DFT results

formula	case	theory	remark	result
isolated system of one neutral phosphorus atom and one neutral technetium atom	ΔE = E_pair − ΣE_atom, lowest electronic state identified	scalar-relativistic LDA	not checked against measurements	potential energy of interaction with the atoms 1.8 Å apart -3.977 eV; potential energy of interaction with the atoms 2 Å apart -4.956 eV
Ge-doped GaN (P63mc, 2.78% of N sites substituted, 1.2×10²¹ cm⁻³)	periodically repeated neutral dopants, lattice constants fixed at the undoped r2SCAN values, no SOC	TASK on r2SCAN geometries	not checked against measurements	band velocity relative to the undoped band's (corrected for the array's band folding, valence band, at the level that one hole per dopant would reach) 0.96; spectral weight remaining in the unfolded VB where the Fermi level would lie for one hole per dopant 69 %; share of the band on Ge (valence band, at the level that one hole per dopant would reach) 0.4 %; share of the band on the replaced atom before doping (valence band, at the level that one hole per dopant would reach) 2.1 %
(Ga, Ta) co-doped rutile TiO2 with 2 Ga and 2 Ta on Ti sites in 8 formula units	most stable configuration found, fully relaxed cell, monoclinic Cm, parent rutile axes with a ≤ b, monodomain, constant strain, T = 0 K	GGA-PBEsol	the same calculation in r2SCAN+rVV10 missed its lab check; functionals disagree on whether it's polar; seems to include a switch that may be irreversible; the cell is polar, so this may be a frozen ferroelectric's response; undoped rutile TiO2 comes out much too soft	large-signal permittivity along b over ±1 MV/cm 142; induced polarisation along the b axis at 1 MV/cm, in the stiffer sense 10.64 μC/cm²; ESD at 1 MV/cm along b (stiffer bias polarity) 4.41 J/cm³; P(1 MV/cm) − P(0) along the softer sense of b 14.28 μC/cm²; energy storage density at 1 MV/cm along b, in the softer direction 4.55 J/cm³
diffusion of As along the fcc Cu Σ5 (310)[001] symmetric tilt GB	-	RPBE	the same calculation in r2SCAN missed its lab check	Q ∥ [001] (incl. any defect formation) 0.75 eV; Q ∥ [1-30] (incl. any defect formation) 1.04 eV; activation energy difference relative to bulk diffusion, along the easiest direction -0.68 eV; minimum Qgb plus segregation energy, relative to lattice diffusion -1.20 eV